Relaxed structures from a DFT study of C on Si's site at the C core of the basal 90° Shockley partial in SiC (P63mc)

They can include metastable forms and reference structures, such as a clean host or a free molecule. Learned potentials proposed many of the starting structures, and made any amorphous part.

The defect in the dipole's cell (C449Si447, charge +1, net moment 1 μB), relaxed in r2SCAN:
896
Lattice="19.5527 -20.1928 -1.5565 17.7566 20.1928 1.5522 0 0 12.3107" pbc="T T T"
C 10.739 -3 -0.187
C 8.902 -5.489 -0.067
Si 10.659 -4.857 -0.055
C 17.578 -17.963 -0.012
Si 19.373 -17.34 -0.008
C 19.454 -15.447 -0.01
Si 15.94 -14.79 -0.01
Si 21.244 -14.823 -0.011
C 15.969 -12.901 -0.011
C 21.283 -12.92 -0.013
Si 14.206 -12.269 -0.011
Si 19.512 -12.285 -0.011
Si 24.853 -12.312 -0.02
C 14.203 -10.397 -0.012
C 19.519 -10.393 -0.011
C 24.865 -10.399 -0.014
Si 12.428 -9.786 -0.012
Si 17.74 -9.762 -0.01
Si 23.083 -9.757 -0.011
Si 28.433 -9.766 -0.016
C 12.409 -7.914 -0.018
C 17.717 -7.869 -0.01
C 23.074 -7.844 -0.009
C 28.442 -7.834 -0.009
Si 8.889 -7.342 -0.036
Si 14.162 -7.269 -0.017
Si 19.486 -7.239 -0.009
Si 24.856 -7.202 -0.008
Si 30.235 -7.211 -0.016
C 14.113 -5.386 -0.018
C 19.431 -5.349 -0.007
C 24.828 -5.287 -0.003
C 30.261 -5.29 -0.02
Si 5.413 -4.81 -0.021
Si 15.859 -4.744 -0.012
Si 21.196 -4.707 -0.008
Si 32.083 -4.693 -0.011
Si 26.617 -4.625 0.03
C 5.499 -2.925 -0.017
C 15.733 -2.855 -0.017
C 21.08 -2.81 -0.01
C 32.163 -2.784 -0.015
Si 3.798 -2.237 0.013
Si 13.934 -2.246 -0.013
Si 19.256 -2.197 -0.006
Si 24.644 -2.123 0.013
Si 30.377 -2.115 -0.027
C 13.791 -0.366 0.028
C 19.057 -0.311 -0.002
C 36.008 -0.303 -0.004
C 26.565 -2.685 0.088
C 4.061 -0.345 0.071
Si 5.942 0.244 0.123
Si 11.992 0.169 0.051
Si 27.183 0.546 0.355
Si 9.422 0.182 1.184
C 8.114 -3.025 1.344
Si 25.067 0.538 1.419
C 8.969 2.079 1.403
C 20.232 -17.979 1.534
C 22.12 -15.466 1.529
C 16.805 -15.43 1.528
Si 23.921 -14.852 1.522
Si 18.585 -14.805 1.528
C 13.325 -12.879 1.528
C 18.621 -12.909 1.527
C 23.953 -12.94 1.521
Si 16.856 -12.276 1.527
Si 22.178 -12.295 1.526
C 11.548 -10.406 1.527
C 16.857 -10.393 1.527
C 22.19 -10.394 1.527
C 27.54 -10.412 1.522
Si 9.772 -9.801 1.523
Si 15.081 -9.768 1.526
Si 20.407 -9.76 1.529
Si 25.76 -9.758 1.525
C 9.764 -7.937 1.51
C 15.057 -7.884 1.522
C 20.388 -7.86 1.53
C 25.761 -7.833 1.53
Si 11.524 -7.309 1.52
Si 16.818 -7.251 1.528
Si 22.164 -7.226 1.53
Si 27.548 -7.193 1.535
C 6.266 -5.451 1.514
C 11.5 -5.441 1.515
C 16.763 -5.366 1.528
C 22.115 -5.33 1.532
C 27.556 -5.27 1.546
Si 8.041 -4.873 1.453
Si 13.238 -4.777 1.529
Si 18.517 -4.724 1.53
Si 23.888 -4.679 1.534
Si 29.384 -4.662 1.533
C 2.895 -2.87 1.543
C 13.166 -2.892 1.544
C 18.396 -2.831 1.529
C 23.774 -2.781 1.535
C 29.453 -2.76 1.534
Si 6.399 -2.359 1.516
Si 11.402 -2.313 1.481
Si 16.586 -2.216 1.532
Si 21.933 -2.177 1.533
Si 33.118 -2.176 1.529
C 21.697 -0.293 1.53
C 33.354 -0.281 1.506
Si 19.892 0.33 1.54
Si 35.164 0.339 1.528
Si 29.93 0.403 1.519
C 14.38 2.174 1.548
C 19.726 2.221 1.542
Si 10.752 2.735 1.504
Si 5.184 2.796 1.544
Si 16.151 2.82 1.544
Si 21.466 2.869 1.541
Si 31.861 2.901 1.544
C 10.69 4.644 1.525
C 5.249 4.696 1.535
C 16.067 4.71 1.542
C 21.396 4.751 1.545
C 31.921 4.783 1.544
Si 7.058 5.304 1.507
Si 12.468 5.306 1.537
Si 17.836 5.355 1.542
Si 28.426 5.464 1.548
C 7.077 7.226 1.526
C 12.443 7.22 1.54
C 17.798 7.25 1.543
C 23.119 7.285 1.547
C 28.425 7.325 1.543
Si 10.655 7.848 1.537
Si 16.011 7.867 1.542
Si 21.341 7.89 1.544
Si 26.65 7.921 1.548
C 10.658 9.768 1.541
C 16.007 9.763 1.543
C 21.329 9.767 1.543
C 26.644 9.779 1.539
Si 14.229 10.399 1.543
Si 19.558 10.397 1.543
Si 24.869 10.39 1.54
C 14.252 12.308 1.547
C 19.574 12.288 1.545
C 24.871 12.257 1.535
Si 16.042 12.928 1.547
Si 21.35 12.901 1.542
C 16.098 14.824 1.55
C 21.393 14.782 1.544
Si 27.658 -2.103 1.602
C 11.163 -0.433 1.59
C 1.348 -0.316 1.552
C 16.391 -0.331 1.557
Si 3.158 0.302 1.568
Si 14.569 0.284 1.583
C 3.354 2.194 1.551
C 30.084 2.292 1.557
C 24.915 2.384 1.552
Si 26.663 2.999 1.599
C 26.665 4.849 1.572
Si 23.145 5.408 1.551
Si 17.895 15.45 1.55
C 18.008 17.347 1.557
Si 16.259 17.994 1.553
C 28.154 -0.241 1.719
C 6.756 -0.523 1.757
C 8.288 -0.528 2.467
Si 8.821 -2.356 2.903
Si 8.882 -7.336 3.046
C 8.88 -5.478 3.02
Si 10.617 -4.828 3.045
C 10.582 -2.937 3.033
Si 24.679 -2.125 3.046
C 24.41 -0.239 3.004
C 30.801 -0.249 3.018
Si 7.944 2.711 2.967
C 7.956 4.635 3.023
C 17.574 -17.963 3.067
Si 19.369 -17.339 3.07
C 19.452 -15.446 3.068
Si 15.95 -14.777 3.068
Si 21.242 -14.821 3.066
C 15.975 -12.893 3.068
C 21.281 -12.919 3.065
Si 14.207 -12.269 3.068
Si 19.51 -12.285 3.067
Si 24.855 -12.314 3.058
C 14.204 -10.397 3.066
C 19.518 -10.393 3.068
C 24.866 -10.4 3.064
Si 12.429 -9.785 3.063
Si 17.739 -9.762 3.067
Si 23.083 -9.757 3.066
Si 28.433 -9.765 3.064
C 12.412 -7.915 3.057
C 17.715 -7.87 3.068
C 23.074 -7.845 3.069
C 28.442 -7.833 3.074
Si 14.168 -7.277 3.062
Si 19.484 -7.24 3.069
Si 24.857 -7.203 3.069
Si 30.235 -7.211 3.076
C 14.127 -5.401 3.063
C 19.428 -5.349 3.07
C 24.829 -5.289 3.07
C 30.262 -5.291 3.084
Si 5.418 -4.816 3.064
Si 15.868 -4.743 3.07
Si 21.193 -4.708 3.07
Si 32.089 -4.7 3.075
Si 26.62 -4.627 3.075
C 5.516 -2.939 3.068
C 15.764 -2.851 3.078
C 21.074 -2.814 3.07
C 32.181 -2.8 3.08
C 26.571 -2.689 3.076
Si 3.8 -2.248 3.079
Si 13.974 -2.245 3.086
Si 19.252 -2.2 3.072
Si 30.409 -2.12 3.071
C 3.979 -0.35 3.11
C 13.7 -0.366 3.14
C 19.049 -0.315 3.073
C 36.002 -0.301 3.077
Si 5.773 0.237 3.145
Si 0.509 0.322 3.095
Si 17.245 0.31 3.086
Si 22.547 0.363 3.051
Si 32.562 0.369 3.056
C 6.071 2.128 3.066
C 11.662 2.112 3.081
C 17.07 2.203 3.081
C 22.355 2.248 3.081
C 32.708 2.258 3.078
C 27.527 2.377 3.146
Si 2.49 2.831 3.093
Si 13.452 2.778 3.087
Si 18.823 2.844 3.079
Si 24.068 2.935 3.102
Si 34.488 2.875 3.078
Si 29.279 3.005 3.091
C 13.377 4.677 3.08
C 18.74 4.73 3.081
C 24.031 4.803 3.1
C 29.299 4.853 3.083
Si 9.761 5.269 3.061
Si 15.156 5.333 3.082
Si 20.498 5.376 3.082
Si 31.071 5.442 3.082
Si 25.781 5.45 3.106
C 9.759 7.201 3.073
C 15.122 7.236 3.082
C 20.463 7.264 3.083
C 25.77 7.314 3.091
Si 7.979 7.858 3.068
Si 13.332 7.856 3.081
Si 18.682 7.879 3.082
Si 23.993 7.909 3.085
Si 29.31 7.925 3.083
C 13.332 9.764 3.083
C 18.673 9.766 3.082
C 23.984 9.773 3.079
Si 11.553 10.414 3.081
Si 16.899 10.398 3.082
Si 22.212 10.394 3.081
C 11.569 12.341 3.085
C 16.92 12.298 3.085
C 22.22 12.274 3.08
Si 13.368 12.948 3.084
Si 18.702 12.919 3.084
Si 23.994 12.873 3.073
C 18.757 14.809 3.087
C 13.413 14.851 3.086
Si 20.544 15.429 3.085
Si 15.225 15.466 3.088
C 15.329 17.367 3.09
Si 18.918 17.98 3.096
Si 11.823 0.212 3.184
Si 27.865 0.572 3.431
Si 8.348 0.212 4.291
C 8.073 -3.005 4.5
Si 29.983 0.544 4.489
C 8.799 2.079 4.5
C 20.231 -17.978 4.608
Si 22.04 -17.359 4.611
C 22.119 -15.464 4.603
C 16.803 -15.431 4.607
Si 23.921 -14.851 4.596
Si 18.585 -14.806 4.607
C 13.322 -12.884 4.607
C 18.621 -12.91 4.606
C 23.953 -12.939 4.597
Si 16.856 -12.276 4.607
Si 22.178 -12.295 4.602
C 11.549 -10.403 4.603
C 16.857 -10.393 4.607
C 22.189 -10.393 4.605
C 27.539 -10.413 4.599
Si 9.772 -9.802 4.599
Si 15.081 -9.768 4.606
Si 20.407 -9.759 4.606
Si 25.76 -9.757 4.603
C 9.764 -7.941 4.585
C 15.057 -7.885 4.605
C 20.389 -7.857 4.608
C 25.76 -7.831 4.608
Si 11.525 -7.314 4.59
Si 16.819 -7.252 4.607
Si 22.166 -7.223 4.608
Si 27.543 -7.184 4.613
C 6.262 -5.46 4.598
C 11.503 -5.45 4.583
C 16.765 -5.367 4.61
C 22.121 -5.324 4.609
C 27.534 -5.246 4.625
Si 8.026 -4.866 4.558
Si 13.245 -4.794 4.605
Si 18.519 -4.725 4.611
Si 23.899 -4.672 4.608
Si 29.339 -4.612 4.61
C 2.906 -2.864 4.623
C 13.181 -2.916 4.615
C 18.405 -2.832 4.614
C 23.806 -2.766 4.601
C 29.336 -2.633 4.606
Si 11.418 -2.367 4.63
Si 6.391 -2.298 4.61
Si 16.605 -2.216 4.618
Si 21.942 -2.176 4.605
Si 33.13 -2.177 4.61
C 1.363 -0.317 4.642
C 16.406 -0.331 4.624
C 21.699 -0.293 4.585
C 33.357 -0.282 4.607
Si 14.595 0.287 4.64
Si 19.89 0.329 4.605
Si 35.163 0.34 4.617
Si 25.115 0.394 4.596
C 3.369 2.188 4.635
C 14.398 2.179 4.622
C 19.72 2.22 4.617
C 24.958 2.288 4.631
C 30.137 2.39 4.622
Si 10.685 2.679 4.596
Si 5.205 2.78 4.627
Si 16.16 2.824 4.621
Si 21.46 2.869 4.618
Si 31.894 2.942 4.619
C 10.656 4.614 4.609
C 5.257 4.685 4.615
C 16.072 4.713 4.619
C 21.393 4.752 4.621
C 26.663 4.836 4.648
C 31.939 4.811 4.62
Si 7.066 5.29 4.586
Si 12.452 5.292 4.615
Si 17.839 5.357 4.62
Si 23.139 5.42 4.627
Si 28.426 5.454 4.631
C 7.081 7.218 4.603
C 12.436 7.212 4.618
C 17.799 7.252 4.621
C 23.115 7.292 4.624
C 28.426 7.32 4.624
Si 10.653 7.848 4.614
Si 16.013 7.869 4.62
Si 21.338 7.893 4.622
Si 26.651 7.92 4.626
C 10.657 9.769 4.618
C 16.007 9.765 4.621
C 21.328 9.769 4.62
C 26.644 9.779 4.616
Si 14.23 10.402 4.621
Si 19.557 10.398 4.621
Si 24.868 10.389 4.617
C 14.252 12.311 4.623
C 19.574 12.288 4.622
C 24.868 12.258 4.612
Si 16.042 12.929 4.624
Si 21.35 12.9 4.62
C 16.098 14.826 4.626
C 21.395 14.781 4.622
Si 17.897 15.451 4.627
C 18.009 17.35 4.634
Si 16.258 17.994 4.631
Si 27.384 -2.074 4.669
C 6.603 -0.403 4.687
Si 3.187 0.297 4.668
Si 26.666 2.981 4.673
C 11.028 -0.539 4.834
C 26.895 -0.233 4.782
C 9.489 -0.554 5.514
Si 8.986 -2.383 5.981
C 17.578 -17.963 6.143
Si 19.373 -17.34 6.147
C 19.454 -15.447 6.146
Si 15.94 -14.789 6.145
Si 21.244 -14.823 6.144
C 15.968 -12.901 6.145
C 21.282 -12.92 6.143
Si 14.205 -12.267 6.145
Si 19.512 -12.285 6.144
Si 24.853 -12.312 6.136
C 14.202 -10.395 6.144
C 19.518 -10.393 6.145
C 24.865 -10.399 6.141
Si 12.426 -9.781 6.143
Si 17.74 -9.761 6.146
Si 23.083 -9.757 6.144
Si 28.433 -9.766 6.139
C 12.406 -7.906 6.14
C 17.715 -7.868 6.147
C 23.074 -7.844 6.147
C 28.442 -7.834 6.147
Si 8.883 -7.348 6.122
Si 14.166 -7.275 6.146
Si 19.485 -7.239 6.148
Si 24.856 -7.202 6.147
Si 30.235 -7.211 6.139
C 8.892 -5.501 6.096
C 14.124 -5.4 6.15
C 30.261 -5.29 6.135
Si 10.644 -4.881 6.145
Si 5.418 -4.81 6.137
Si 21.195 -4.707 6.149
Si 32.083 -4.693 6.144
C 5.513 -2.924 6.145
C 21.078 -2.81 6.148
C 32.163 -2.784 6.14
Si 30.377 -2.115 6.128
C 24.251 -0.259 6.106
C 30.643 -0.219 6.082
Si 22.491 0.357 6.134
Si 32.504 0.375 6.127
C 11.69 2.114 6.141
Si 7.956 2.72 6.089
C 7.959 4.641 6.125
Si 9.761 5.275 6.144
Si 7.979 7.858 6.146
C 19.43 -5.348 6.15
C 24.827 -5.287 6.153
Si 15.868 -4.745 6.152
Si 26.617 -4.625 6.185
C 10.661 -3.052 6.176
C 15.767 -2.855 6.159
C 26.564 -2.685 6.243
Si 13.983 -2.251 6.161
Si 3.807 -2.238 6.17
Si 19.253 -2.198 6.155
Si 24.643 -2.123 6.168
C 13.787 -0.366 6.182
C 4.063 -0.346 6.228
C 19.056 -0.313 6.155
C 36.009 -0.303 6.152
Si 11.994 0.222 6.225
Si 0.504 0.324 6.169
Si 17.239 0.31 6.167
C 6.102 2.139 6.183
C 17.067 2.202 6.163
C 22.347 2.248 6.153
C 32.698 2.259 6.156
C 27.515 2.358 6.223
Si 13.464 2.791 6.153
Si 18.823 2.842 6.159
Si 24.064 2.939 6.153
Si 34.484 2.872 6.159
Si 29.27 2.956 6.176
C 13.382 4.684 6.155
C 18.74 4.729 6.16
C 24.029 4.804 6.16
C 29.293 4.824 6.169
Si 15.159 5.336 6.156
Si 20.498 5.375 6.161
Si 25.781 5.449 6.18
Si 31.064 5.432 6.16
C 9.76 7.205 6.152
C 15.124 7.238 6.158
C 20.463 7.263 6.161
C 25.77 7.313 6.167
Si 13.334 7.856 6.156
Si 18.682 7.879 6.16
Si 23.993 7.908 6.163
Si 29.31 7.928 6.16
C 13.334 9.763 6.158
C 18.673 9.766 6.16
C 23.984 9.772 6.157
Si 11.555 10.41 6.158
Si 16.899 10.399 6.161
Si 22.211 10.393 6.159
C 11.575 12.33 6.163
C 16.92 12.298 6.162
C 22.219 12.272 6.158
Si 13.37 12.945 6.164
Si 18.703 12.92 6.162
Si 23.993 12.869 6.153
C 13.419 14.848 6.168
C 18.759 14.811 6.165
Si 20.547 15.431 6.164
Si 15.228 15.465 6.167
C 15.336 17.365 6.17
Si 18.924 17.98 6.176
Si 5.942 0.242 6.279
Si 27.182 0.547 6.511
Si 9.412 0.202 7.359
C 8.116 -3.021 7.549
Si 8.043 -4.871 7.622
Si 25.067 0.538 7.574
C 8.968 2.091 7.567
C 20.232 -17.979 7.689
C 22.12 -15.466 7.684
C 16.805 -15.43 7.683
Si 23.921 -14.852 7.677
Si 18.585 -14.805 7.683
C 13.325 -12.879 7.684
C 18.621 -12.909 7.683
C 23.953 -12.94 7.676
Si 16.856 -12.276 7.683
Si 22.178 -12.295 7.681
C 11.548 -10.407 7.682
C 16.857 -10.393 7.683
C 22.189 -10.394 7.683
C 27.539 -10.411 7.678
Si 9.772 -9.801 7.68
Si 15.081 -9.768 7.685
Si 20.407 -9.76 7.684
Si 25.76 -9.758 7.68
C 9.764 -7.938 7.668
C 15.057 -7.883 7.686
C 20.388 -7.86 7.686
C 25.761 -7.833 7.685
Si 11.525 -7.311 7.688
Si 16.818 -7.251 7.687
Si 22.164 -7.226 7.686
Si 27.548 -7.193 7.69
C 6.266 -5.45 7.674
C 11.502 -5.446 7.699
C 16.763 -5.365 7.693
C 22.115 -5.33 7.688
C 27.556 -5.27 7.701
Si 13.236 -4.777 7.688
Si 18.517 -4.724 7.691
Si 23.888 -4.679 7.689
Si 29.384 -4.662 7.688
C 2.895 -2.87 7.697
C 13.166 -2.891 7.697
C 18.395 -2.831 7.698
C 23.774 -2.781 7.691
C 29.453 -2.76 7.689
Si 6.401 -2.358 7.696
Si 11.403 -2.307 7.738
Si 16.584 -2.217 7.71
Si 21.933 -2.177 7.689
Si 33.118 -2.176 7.684
C 11.16 -0.426 7.745
C 1.349 -0.316 7.707
C 16.392 -0.331 7.716
C 21.697 -0.292 7.686
C 33.354 -0.281 7.661
Si 3.16 0.303 7.724
Si 14.572 0.284 7.737
Si 19.892 0.33 7.696
Si 35.164 0.339 7.683
Si 29.93 0.403 7.674
C 3.355 2.194 7.706
C 14.381 2.175 7.705
C 19.726 2.221 7.697
C 30.084 2.292 7.712
C 24.915 2.385 7.708
Si 10.754 2.742 7.674
Si 5.184 2.795 7.699
Si 16.152 2.821 7.701
Si 21.466 2.869 7.696
Si 31.861 2.901 7.699
C 10.69 4.649 7.688
C 5.249 4.696 7.69
C 16.067 4.711 7.697
C 21.396 4.751 7.7
C 26.665 4.849 7.728
C 31.92 4.784 7.699
Si 7.058 5.304 7.663
Si 12.469 5.309 7.694
Si 17.836 5.356 7.698
Si 23.145 5.408 7.706
Si 28.426 5.465 7.703
C 7.077 7.227 7.682
C 12.444 7.221 7.696
C 17.798 7.251 7.699
C 23.119 7.285 7.702
C 28.426 7.326 7.698
Si 10.655 7.849 7.693
Si 16.012 7.868 7.698
Si 21.341 7.89 7.7
Si 26.651 7.922 7.703
C 10.658 9.769 7.697
C 16.007 9.764 7.699
C 21.33 9.767 7.698
C 26.644 9.78 7.694
Si 14.229 10.399 7.699
Si 19.559 10.398 7.699
Si 24.867 10.388 7.696
C 14.252 12.308 7.702
C 19.575 12.289 7.7
C 24.867 12.254 7.691
Si 16.042 12.929 7.702
Si 21.351 12.901 7.698
C 16.098 14.825 7.705
C 21.396 14.783 7.7
Si 17.896 15.45 7.705
C 18.009 17.347 7.711
Si 16.26 17.994 7.708
Si 27.658 -2.103 7.757
Si 26.663 2.999 7.754
C 6.759 -0.522 7.918
C 28.154 -0.241 7.874
C 8.288 -0.521 8.632
Si 8.851 -2.34 9.107
Si 7.942 2.713 9.126
C 17.574 -17.963 9.222
Si 19.369 -17.339 9.225
C 19.452 -15.446 9.223
Si 15.95 -14.778 9.223
Si 21.242 -14.821 9.222
C 15.975 -12.894 9.223
C 21.281 -12.919 9.22
Si 14.208 -12.271 9.224
Si 19.51 -12.285 9.222
Si 24.855 -12.314 9.213
C 14.205 -10.4 9.223
C 19.518 -10.394 9.223
C 24.866 -10.4 9.219
Si 12.431 -9.791 9.219
Si 17.739 -9.763 9.223
Si 23.083 -9.757 9.222
Si 28.433 -9.765 9.22
C 12.416 -7.925 9.215
C 17.716 -7.871 9.224
C 23.075 -7.845 9.224
C 28.442 -7.833 9.229
Si 8.888 -7.33 9.203
Si 14.164 -7.27 9.225
Si 19.485 -7.24 9.225
Si 24.857 -7.203 9.224
Si 30.235 -7.211 9.231
C 8.89 -5.467 9.182
C 14.116 -5.386 9.232
C 19.43 -5.35 9.228
C 24.83 -5.289 9.225
C 30.262 -5.291 9.24
Si 5.414 -4.815 9.222
Si 10.63 -4.8 9.241
Si 15.858 -4.741 9.234
Si 21.194 -4.708 9.227
Si 32.089 -4.7 9.23
Si 26.62 -4.627 9.23
C 5.502 -2.938 9.23
C 21.075 -2.814 9.228
C 32.181 -2.8 9.235
C 26.571 -2.689 9.231
Si 3.792 -2.247 9.236
Si 19.254 -2.199 9.232
Si 24.68 -2.125 9.201
Si 30.409 -2.12 9.227
C 19.05 -0.314 9.23
C 36.001 -0.301 9.232
C 24.41 -0.239 9.159
C 30.801 -0.249 9.173
Si 0.509 0.322 9.25
Si 17.247 0.313 9.242
Si 22.548 0.363 9.207
Si 32.562 0.369 9.212
C 6.069 2.13 9.223
C 17.072 2.205 9.237
C 22.355 2.248 9.237
C 32.708 2.258 9.233
Si 2.49 2.831 9.248
Si 13.448 2.767 9.247
Si 18.824 2.845 9.234
Si 34.488 2.875 9.233
Si 29.279 3.004 9.246
C 7.955 4.637 9.181
C 13.373 4.67 9.235
C 18.741 4.731 9.236
C 29.299 4.853 9.238
Si 9.759 5.272 9.219
Si 15.154 5.329 9.237
Si 20.498 5.377 9.238
Si 31.071 5.442 9.237
C 9.758 7.203 9.23
C 15.121 7.234 9.237
C 20.463 7.264 9.238
C 25.77 7.314 9.245
Si 7.978 7.859 9.224
Si 13.332 7.856 9.237
Si 18.682 7.879 9.237
Si 23.993 7.909 9.241
Si 29.31 7.925 9.237
C 13.332 9.764 9.238
C 18.673 9.766 9.237
C 23.984 9.773 9.236
Si 11.553 10.414 9.237
Si 16.899 10.398 9.238
Si 22.212 10.394 9.237
C 11.569 12.341 9.24
C 16.92 12.297 9.24
C 22.22 12.274 9.237
Si 13.368 12.948 9.24
Si 18.702 12.919 9.24
Si 23.994 12.874 9.23
C 18.757 14.809 9.243
C 13.413 14.851 9.241
Si 20.544 15.429 9.241
Si 15.225 15.466 9.243
C 15.329 17.367 9.245
C 15.726 -2.85 9.255
Si 13.918 -2.239 9.262
C 13.707 -0.362 9.291
C 3.981 -0.349 9.268
Si 5.778 0.24 9.305
Si 11.835 0.165 9.349
C 11.657 2.085 9.253
C 27.527 2.377 9.301
Si 24.068 2.935 9.257
C 24.031 4.803 9.255
Si 25.781 5.45 9.261
Si 18.918 17.98 9.25
C 10.661 -2.876 9.391
Si 27.865 0.571 9.586
Si 8.366 0.205 10.445
Si 29.983 0.544 10.644
C 9.765 -7.945 10.74
Si 11.527 -7.33 10.745
C 11.505 -5.48 10.736
Si 8.02 -4.865 10.711
C 8.051 -3.011 10.652
C 21.701 -0.293 10.74
C 8.796 2.075 10.658
Si 10.679 2.672 10.75
Si 7.064 5.291 10.742
C 20.23 -17.977 10.763
Si 22.039 -17.359 10.766
C 22.119 -15.464 10.759
C 16.804 -15.432 10.762
Si 23.92 -14.85 10.752
Si 18.585 -14.806 10.763
C 13.322 -12.886 10.763
C 18.621 -12.911 10.762
C 23.953 -12.939 10.752
Si 16.856 -12.276 10.763
Si 22.178 -12.295 10.758
C 11.549 -10.407 10.759
C 16.857 -10.393 10.763
C 22.19 -10.394 10.76
C 27.539 -10.413 10.755
Si 9.771 -9.805 10.754
Si 15.081 -9.768 10.761
Si 20.408 -9.76 10.761
Si 25.76 -9.757 10.758
C 15.057 -7.884 10.76
C 20.39 -7.858 10.763
C 25.76 -7.831 10.763
Si 16.819 -7.252 10.763
Si 22.167 -7.224 10.763
Si 27.544 -7.184 10.768
C 6.259 -5.462 10.753
C 16.764 -5.368 10.766
C 22.122 -5.324 10.765
C 27.534 -5.246 10.78
Si 13.201 -4.76 10.761
Si 18.518 -4.725 10.766
Si 23.9 -4.672 10.763
Si 29.339 -4.612 10.765
C 2.897 -2.864 10.778
C 12.964 -2.843 10.775
C 18.399 -2.832 10.769
C 23.808 -2.766 10.756
C 29.336 -2.633 10.762
C 11.401 -2.371 10.81
Si 6.381 -2.296 10.766
Si 16.595 -2.214 10.774
Si 21.946 -2.175 10.76
Si 33.129 -2.177 10.765
Si 27.384 -2.074 10.824
C 6.612 -0.402 10.848
C 1.362 -0.316 10.798
C 16.408 -0.329 10.779
C 33.357 -0.282 10.762
Si 3.185 0.298 10.823
Si 14.598 0.285 10.794
Si 19.891 0.331 10.76
Si 35.162 0.34 10.773
Si 25.116 0.394 10.751
C 3.368 2.189 10.79
C 14.402 2.174 10.777
C 19.722 2.221 10.773
C 24.958 2.287 10.787
C 30.137 2.39 10.777
Si 5.203 2.781 10.783
Si 16.161 2.823 10.776
Si 21.461 2.869 10.773
Si 31.894 2.942 10.774
Si 26.666 2.981 10.828
C 10.655 4.609 10.764
C 5.256 4.686 10.77
C 16.071 4.711 10.775
C 21.394 4.753 10.777
C 26.663 4.836 10.803
C 31.939 4.81 10.775
Si 12.45 5.287 10.771
Si 17.838 5.357 10.775
Si 23.139 5.42 10.783
Si 28.426 5.454 10.786
C 7.08 7.219 10.759
C 12.435 7.209 10.773
C 17.799 7.251 10.776
C 23.115 7.293 10.78
C 28.426 7.319 10.779
Si 10.652 7.848 10.769
Si 16.012 7.867 10.775
Si 21.339 7.893 10.777
Si 26.651 7.919 10.781
C 10.658 9.769 10.774
C 16.007 9.763 10.776
C 21.328 9.769 10.775
C 26.643 9.777 10.771
Si 14.23 10.401 10.776
Si 19.557 10.398 10.777
Si 24.87 10.391 10.773
C 14.252 12.31 10.778
C 19.573 12.288 10.778
C 24.871 12.261 10.768
Si 16.042 12.929 10.779
Si 21.349 12.9 10.776
C 16.097 14.826 10.781
C 21.392 14.781 10.778
Si 17.896 15.451 10.782
C 18.007 17.35 10.788
Si 16.257 17.994 10.786
C 26.895 -0.233 10.938
C 11.082 -0.749 10.981
C 9.537 -0.601 11.624
Si 9.01 -2.393 12.085
C 30.643 -0.219 12.238
Si 7.953 2.717 12.243
C 24.252 -0.26 12.262
Si 0.502 0.324 12.324
Si 17.24 0.312 12.322
Si 22.492 0.357 12.289
Si 32.504 0.375 12.283
C 6.1 2.14 12.338
C 11.681 2.075 12.274
C 17.069 2.204 12.318
C 22.348 2.248 12.309
C 32.698 2.259 12.312
Si 13.459 2.774 12.302
Si 18.824 2.843 12.315
Si 24.065 2.939 12.309
Si 34.484 2.872 12.314
Si 29.27 2.956 12.332
C 7.958 4.64 12.28
C 13.376 4.673 12.309
C 18.74 4.729 12.315
C 24.029 4.804 12.315
C 29.293 4.824 12.324
Si 9.76 5.274 12.298
Si 15.156 5.331 12.312
Si 20.498 5.375 12.316
Si 25.781 5.449 12.335
Si 31.064 5.431 12.316
C 9.759 7.204 12.307
C 15.122 7.234 12.313
C 20.463 7.263 12.316
C 25.77 7.313 12.322
Si 7.978 7.858 12.301
Si 13.333 7.854 12.311
Si 18.682 7.879 12.315
Si 23.993 7.909 12.318
Si 29.31 7.926 12.315
C 13.334 9.762 12.313
C 18.672 9.766 12.315
C 23.985 9.774 12.313
Si 11.555 10.41 12.314
Si 16.898 10.398 12.316
Si 22.211 10.393 12.314
C 11.575 12.33 12.318
C 16.92 12.298 12.318
C 22.219 12.271 12.314
Si 13.37 12.945 12.319
Si 18.702 12.919 12.317
Si 23.993 12.869 12.308
C 13.418 14.848 12.323
C 18.756 14.81 12.32
Si 20.544 15.431 12.319
Si 15.228 15.465 12.322
C 15.336 17.365 12.325
Si 18.919 17.98 12.331
C 27.515 2.357 12.379
